DFT results

* Rh [Fm$\bar{3}$m, No. 225], randomly distributed H interstitials, concentration of 2.9 per 100 host sites: DFT (PBEsol) typical d$_{NN}$(H–H) 4.49 Å, typical shortest H–Rh distance for each H atom 1.92 Å, typical d$_{NN}$(Rh–Rh) 2.65 Å